Q: What does r2SCAN give for La2NSeF [C2/m]?
A: The atomic volume is 22.1 A^3/atom.

Task: estimate the r2SCAN+U result for Ba4MnTa3O12 [Im-3m].
Answer: atomic volume 13.9 A^3/atom

Q: What does r2SCAN give for CaFe2Al2B [P4/mmm]?
A: The atomic volume is 15.1 A^3/atom.

Q: What does r2SCAN give for Ca10Sb4O3 [I4/mmm]?
A: The atomic volume is 23.5 A^3/atom.

Q: What does r2SCAN+rVV10 give for TaSe3 (tantalum triselenide) [P2_1/m]?
A: The atomic volume is 21.3 A^3/atom.

Task: estimate the r2SCAN result for Ag2PbCdF8 [I-4m2].
Answer: atomic volume 13.8 A^3/atom

Task: estimate the r2SCAN result for NiRhZn2 [P4/mmm].
Answer: atomic volume 12.5 A^3/atom

Task: estimate the r2SCAN+rVV10 result for Li3Ba2HgSb4 [P-4m2].
Answer: atomic volume 26.6 A^3/atom

Task: estimate the r2SCAN+rVV10 result for Rb3AcSb2Se6 [C2/m].
Answer: atomic volume 32.3 A^3/atom

Q: What does r2SCAN give for SrCa3Pt8 [R3m]?
A: The atomic volume is 19.0 A^3/atom.

Q: What does r2SCAN give for SrCa2Sn4 [C2/c]?
A: The atomic volume is 30.6 A^3/atom.

Task: estimate the r2SCAN result for Ba8IrPt2Au [Cmmm].
Answer: atomic volume 44.2 A^3/atom